Computed values

1. clean (110) surface of molybdenum, bis(tert-butylimido)bis(dimethylamido)molybdenum adsorbed, simulation cell cross-section 1.54 nm²: r2SCAN+rVV10 shortest nitrogen–molybdenum distance, from the molecule to the surface 1.97 Å, shortest Mo–Mo distance between the molecule and the surface 2.65 Å, maximum Mo-N bond elongation upon adsorption 18 %, total Bader charge of the adsorbed molecule -1.70 e